Pb2ZrRuO6 [No. 123]
functional: PBE
magnetic moment per atom: 0.17 μB per atom

Cs2FeF4 [No. 139]
functional: PBE+U
magnetic moment per atom: 0.00 μB per atom

SrFe2ZrO6 [No. 123]
functional: PBE
magnetic moment per atom: 0.53 μB per atom

Eu5Al2Sb6 [Pbam]
functional: PBE+U
magnetic moment per atom: 2.69 μB per atom

CdMnO2 [No. 166], +2.25% biaxial strain in the (0001) plane
functional: LAK
remark: not the ground state
magnetic moment per atom: 1.25 μB per atom

MnFe2Ni2 [No. 123], -0.75% uniaxial strain along [001]
functional: PBE
remark: doubtful
magnetic moment per atom: 1.19 μB per atom

CaFe2S4 [No. 141]
functional: PBE
magnetic moment per atom: 0.00 μB per atom

Tb3Al [No. 221], +2% uniaxial strain along [111], other dimensions held
functional: rSCAN
magnetic moment per atom: 4.95 μB per atom

lanthanum chromium oxide [No. 167], -0.75% uniaxial strain along [0001]
functional: PBEsol
magnetic moment per atom: 0.00 μB per atom

BaFe2S4 [No. 182]
functional: LDA
magnetic moment per atom: 0.00 μB per atom

MnAu2 [No. 139], +2.4% biaxial strain in the (001) plane
functional: PBEsol
magnetic moment per atom: 1.33 μB per atom
measured: unstrained MnAu2 (I4/mmm): saturation moment per atom 1.16 μB (in a saturating field, field-induced ferromagnetic state, above 20 kOe)

NiFe [Pm-3m]
functional: r2SCAN
magnetic moment per atom: 1.89 μB per atom
measured: Fe0.5Ni0.5 (alloy, Fm-3m): saturation moment per atom 1.56 μB (single crystal, 300 K, disordered, volume magnetization)

Co5Pd3Si2Ge2 [No. 25]
functional: PBE
magnetic moment per atom: 0.14 μB per atom

Fe4Co [No. 69], +3% uniaxial strain along [100]
functional: PBEsol
magnetic moment per atom: 2.21 μB per atom

Mo2ReS6 [No. 156], at 1.5 GPa
functional: PBE+D3(BJ)
remark: doubtful
magnetic moment per atom: 0.00 μB per atom

GdPtHgZn [No. 216]
functional: PBEsol+U
magnetic moment per atom: 1.81 μB per atom